Computed values

Crystal & Space group & System & Functional & Result \\
\hline
Hf4AuIn3 & I4/mmm & - & PET-OMat-S (machine-learned potential) & volume 21.0 Å³ per atom \\
Pt1 Sn3 Sr1 & I4mm, tetragonal & - & PBEsol & elastic constant C33 90.29 GPa; elastic constant C44 13.38 GPa; Poisson's ratio (Hill average) 0.383; longitudinal speed of sound in a polycrystal 3.316 km/s; transverse speed of sound in a polycrystal 1.445 km/s; elastic Debye temperature 162.3 K \\
C$_{34}$H$_{28}$N$_4$ & C2/m, monoclinic & at 6 GPa & r2SCANh & calculated smallest direct gap 1.569 eV \\
Pt5InGe & P4/mmm & -0.75% biaxial strain in the (001) plane & PBEsol & volume 16.0 Å³ per atom \\